DFT results

| Compound | Space group | System | Method | Remark | Result |
|---|---|---|---|---|---|
| LuO₇Si₂Y | C2/m | - | r2SCAN+rVV10 | - | hole effective mass (harmonic mean over directions) 2.617 m0 |
| cubic O₃PbTi | Pm3̄m | - | GLLB-SC | - | hole effective mass (harmonic mean over directions) 0.515 m0 |
| Al₃As₂In₂P₃ | R3m | +2.4% biaxial strain in (0001), no Poisson relaxation | DFT-PBEsol | - | hole effective mass (harmonic mean over directions) 0.212 m0; E_strain 13.96 meV/atom; direction-averaged in-plane stress σip (positive for tension) 3.815 GPa |
| Cl₄Ti | P2/c | - | DFT-r2SCAN | doubtful | hole effective mass (harmonic mean over directions) 1.454 m0 |
| NaZnHBr2 | Pmmm | at 15 GPa | DFT-PBE | - | hole effective mass (harmonic mean over directions) 0.700 m0 |
| CuGaI₄ | I4̄ | - | GLLB-SC | - | hole effective mass (harmonic mean over directions) 0.661 m0 |
| HfO₄Zr | P4̄m2 | under uniaxial strain of +2% in the [001] direction | DFT-PBE | - | hole effective mass (harmonic mean over directions) 1.305 m0; E_strain 3.044 meV/atom; uniaxial stress (+ tensile, − compressive) 4.505 GPa |
| BaO₆Pt₂Sr | P6̄m2 | - | LAK | - | hole effective mass (harmonic mean over directions) 1.921 m0 |